Crystal & Space group & observed & Method & Calculated band gap E_g [eV] \\
\hline
LiYMgBr6 (lithium yttrium magnesium bromide) & P312 & - & r2SCAN+rVV10 & 4.46 \\
PbO (lead(II) oxide) & P6_3/mmc & PbO (phase not stated): band gap = 2.8 eV & DFT-r2SCAN & 0.00 \\